We ran GGA-PBEsol on tetragonal ordered Zn0.25Cd0.25Hg0.5S [I-4, No. 82] and found that its hole mass (harmonic mean over directions) is 0.138 m_e, its shear modulus (Hill average) is 20.09 GPa, its Young's modulus (Hill average) is 54.63 GPa, its highest zone-centre vibration of the computed cell is 300.9 cm⁻¹, its energy of mixing from CdHgS2 and ZnHgS2 in the I-42d structure is 2.370 meV/atom and its Poisson's ratio (Hill average) is 0.359.
We ran r²SCAN+D4 on orthorhombic Tl3GaO4Cl4 [Fmm2, No. 42] and found that its hole mass (harmonic mean over directions) is 1.919 m_e, its highest zone-centre vibration of the computed cell is 628.2 cm⁻¹ and its energy of mixing from TlOCl and GaOCl in the Pmmn structure is 25.97 meV/atom.
When tetragonal CdInGaSnAs4 [I-4, No. 82] is calculated with HISS, the hole mass (harmonic mean over directions) is 0.115 m_e and the energy of mixing from CdIn2SnAs4 and CdGa2SnAs4 in the I-42m structure is -2.380 meV/atom.
When monoclinic ordered BaSe2.5S0.5 [C2, No. 5] is calculated with r²SCAN+D3(BJ), the hole mass (harmonic mean over directions) is 0.670 m_e.
When cubic RbKS [F-43m, No. 216] is calculated with GGA-PBEsol (remark: doubtful), the hole mass (harmonic mean over directions) is 2.723 m_e.
We ran GFN1-xTB (tight binding) on SnSi4C5 [I-4m2] and found that its hole mass (harmonic mean over directions) is 0.795 m_e, its shear modulus (Hill average) is 119.7 GPa, its Young's modulus (Hill average) is 298.4 GPa, its elastic constant C11 is 409.0 GPa and its elastic constant C12 is 57.39 GPa.
We ran HISS+SOC on tetragonal AgAuAlGaSe4 [I-4, No. 82] and found that its hole mass (harmonic mean over directions) is 0.354 m_e.
When orthorhombic Pb2MgSSe2 [Imm2, No. 44] is calculated with mBEEF, the hole mass (harmonic mean over directions) is 0.239 m_e.
When trigonal PbTiTeO6 [P312, No. 149] is calculated with r²SCAN, the hole mass (harmonic mean over directions) is 0.668 m_e.
We ran GGA-PBEsol on rhombohedral ordered Sn0.2Ge0.8Se0.8Te0.2 [R3m, No. 160] (remark: doubtful: the gap is so narrow that the bands may be inverted) and found that its hole mass (harmonic mean over directions) is 0.183 m_e.
When GaAlIn3BAs6 [Cm] is calculated with r²SCAN (remark: doubtful: the gap is so narrow that the bands may be inverted), the hole mass (harmonic mean over directions) is 0.088 m_e.
We ran r²SCAN+rVV10+SOC on CsTlBr2 [R-3m] (remark: doubtful) and found that its hole mass (harmonic mean over directions) is 1.421 m_e.
We ran r²SCAN on triclinic ordered LiVSe0.5S2.5 [P1, No. 1] (remark: doubtful) and found that its hole mass (harmonic mean over directions) is 1.627 m_e.
We ran PBEsol+U on tetragonal ordered ZnGe0.5Si0.5P2 [I-4, No. 82] and found that its hole mass (harmonic mean over directions) is 0.290 m_e.
When tetragonal Li2SiN2 [I4/mmm, No. 139] (on the lattice of Li2CN2) is calculated with DFT-LDA, the hole mass (harmonic mean over directions) is 1.354 m_e.
When rhombohedral Na4SrAs2 [R-3m, No. 166] is calculated with r²SCAN+SOC, the hole mass (harmonic mean over directions) is 0.335 m_e.
We ran SCAN+rVV10 on tetragonal ordered Mg0.5Zn0.5Se [I-42d, No. 122] and found that its hole mass (harmonic mean over directions) is 0.410 m_e and its energy relative to the P-4m2 structure is -4.56 meV/atom.
We ran r²SCAN+D3(BJ)-ATM on monoclinic SrVP2O8 [C2/m, No. 12] (remark: doubtful) and found that its hole mass (harmonic mean over directions) is 3.180 m_e.
We ran rVV10 on monoclinic LiGaSSe [Cm, No. 8] and found that its hole mass (harmonic mean over directions) is 0.560 m_e.
When hexagonal GaBNAs [P-6m2, No. 187] is calculated with LDA (VWN) (remark: doubtful: the gap is so narrow that the bands may be inverted), the hole mass (harmonic mean over directions) is 0.170 m_e.
We ran DFT-LDA on monoclinic ordered CaHf0.5Zr0.5N2 [P2/m, No. 10] (remark: doubtful: the gap is so narrow that the bands may be inverted) and found that its hole mass (harmonic mean over directions) is 0.382 m_e.
We ran r²SCAN+SOC on GeSi3C3Sn [Cm] (remark: doubtful: the gap is so narrow that the bands may be inverted) and found that its hole mass (harmonic mean over directions) is 0.309 m_e.
When trigonal CsLuCdBr6 [P312, No. 149] is calculated with mBEEF (remark: doubtful), the hole mass (harmonic mean over directions) is 6.728 m_e.
We ran GGA-PBEsol on tetragonal Rb2SeCl4Br2 [I4/mmm, No. 139] and found that its hole mass (harmonic mean over directions) is 1.516 m_e, its shear modulus (Hill average) is 7.35 GPa, its Young's modulus (Hill average) is 18.62 GPa, its elastic constant C11 is 23.47 GPa, its elastic constant C12 is 6.45 GPa and its elastic constant C13 is 10.00 GPa.